| Formula | Symmetry | Theory | Re(ε) at 633 nm | Im(ε) at 633 nm |
|---|---|---|---|---|
| Sc2Pd5Al | Pbam | r2SCAN meta-GGA | 7.9 | 24 |
| Ag4Au4Ge | I4/mmm | r2SCAN meta-GGA | -19 | 11 |